DFT results

| crystal | space group | case | theory | remark | surface energy [J/m2] |
|---|---|---|---|---|---|
| LuNi | Pnma | (010) surface, 8.0 Å film | DFT-LDA | doubtful: it includes the strain energy of another functional's geometry | 1.68 |